DFT results

DFT-r2SCAN gives Cd5Te4S (R3m) a lattice thermal conductivity κa at 300 K from r2SCAN BTE calculations of 3.66 W/m·K, a lattice contribution to the thermal conductivity along b at 300 K (Boltzmann transport, r2SCAN meta-GGA) of 3.66 W/m·K, a lattice thermal conductivity κL in the c direction at 300 K from the phonon BTE with the r2SCAN functional of 3.51 W/m·K, a mean free path above which phonons carry half of the heat at 300 K (Boltzmann transport, r²SCAN) of 138.6 nm, an isotopically pure average lattice thermal conductivity at 300 K (r2SCAN, BTE) of 3.65 W/m·K and a proportion of heat-carrying phonon scattering due to four-phonon interactions in an r2SCAN BTE calculation at 300 K of 28.9 %.